Simulation summary

Q: What does HSE06 give for interstitial Ni in 4H-SiC [P63mc] (4H polytype, charge +2, spin 1, about C3v symmetry, nucleus: Ni with 6 C at 2.08 to 2.26 Å and 6 Si at 2.15 to 2.56 Å, part of the defect and with the most spin) (remark: transition-metal guests' couplings missed their lab check; much of the isotropic part may be the PAW potential's error; the orbital term is left out, and may be large)?
A: The isotropic ⁶¹Ni hyperfine coupling a is 58.8 MHz.

Q: What does r2SCAN on HSE06 geometries give for Ni replacing Hf (Ni_Hf) in monoclinic hafnium(IV) oxide [P2_1/c] (charge -2, spin 1, about C1 symmetry, nucleus: Ni with 4 O at 1.97 to 2.20 Å, part of the defect and with the most spin) (remark: transition-metal guests' couplings missed their lab check; much of the isotropic part may be the PAW potential's error; the orbital term is left out, and may be large)?
A: The isotropic ⁶¹Ni hyperfine coupling a is 63.5 MHz.

Task: estimate the PBEsol on HSE06 geometries result for a Ni substitutional (Ni_Si) in diamond cubic elemental silicon [Fd-3m] (charge +1, spin 1/2, about C3v symmetry, nucleus: Ni with 4 Si at 2.28 to 2.29 Å, part of the defect and with the most spin) (remark: transition-metal guests' couplings missed their lab check; sensitive to the k-mesh; much of the isotropic part may be the PAW potential's error; rough, as it's sensitive to the k-mesh; the orbital term is left out, and may be large).
Answer: isotropic ⁶¹Ni hyperfine coupling a -0.64 MHz

Q: What does r2SCAN on HSE06 geometries give for Ni replacing Zn (Ni_Zn) in B4 zinc monoxide (charge +1, spin 3/2, about C3v symmetry, nucleus: Ni with 4 O at 1.86 to 1.87 Å, part of the defect and with the most spin) (remark: transition-metal guests' couplings missed their lab check; much of the isotropic part may be the PAW potential's error; the orbital term is left out, and may be large)?
A: The isotropic ⁶¹Ni hyperfine coupling a is 60.3 MHz.